## tetragonal YRh₄ZnIn₂ (P4/mmm)
r²SCAN results
theoretical band gap: 0.00 eV

## Sr2AcPaO6 (P21/c)
r²SCAN results
nearest neighbours (Pa–O): 2.16 Å
nearest neighbours (Ac–O): 2.46 Å
nearest neighbours (Sr–O): 2.49 Å

## orthorhombic Ag₅Au₆In (Immm)
r²SCAN results
resistivity times mean free path along worst axis: 10.8 ×10⁻¹⁶ Ω m²

## rhombohedral Zr₂Rh₃Sn₂ (R3m)
r²SCAN results
log moment slope with log volume: 0.34
hydrostatic bulk modulus: 162 GPa

## C6H16Cl6HfN2S2 (P21/c)
r2SCAN+rVV10 results
quadrupole coupling size (Hf): 205 MHz
highest NQR line (Hf): 41.2 MHz
field gradient Vzz (S): 17.9 ×10²¹ V/m²
field gradient's asymmetry (S): 0.86
quadrupole coupling size (S): 30.1 MHz
highest NQR line (S): 16.8 MHz

## CsK2TiF6 (P21/c)
r2SCAN+U results
volume: 18.8 Å³ per atom

## tetragonal Ba₂AuZn₃Ga₄ (P4̄m2)
r²SCAN results
reflectance (450 nm): 52 %
reflectance (550 nm): 55 %
reflectance (633 nm): 58 %
reflectance (650 nm): 60 %

## orthorhombic Ti₆RhC₄ (Cmcm)
r²SCAN results
states at the Fermi level: 0.31 per eV per atom

## ScCrRh2 (P4/mmm)
r²SCAN results
width of hyperbolic range: 0.00 eV
mean interband ε2 from 800 to 2500 nm: 47

## monoclinic LaRhSi (P2₁/c)
r²SCAN results
interband ε2 (0.5 eV): 41
interband ε2 (0.75 eV): 28
interband ε2 (1 eV): 29
interband ε2 (1.25 eV): 24
interband ε2 (1.5 eV): 22
interband ε2 (2 eV): 21

## orthorhombic Cd(NH₃)₂B₆O₁₀N₂H₆ (Fdd2)
r2SCAN+rVV10 shifted to the HSE06 gap results
refractive index at 589 nm (along a): 1.64
refractive index at 589 nm (along b): 1.63
refractive index at 589 nm (along c): 1.66

## SrMg3Si3 (Cmcm)
r²SCAN results
states at the Fermi level: 0.15 per eV per atom